First-principles data

## Ba2IrPdIn4 [Amm2]
TASK results
mean density of states in a window of roughly ±0.2 eV centred on E_F: 0.406 states/eV per atom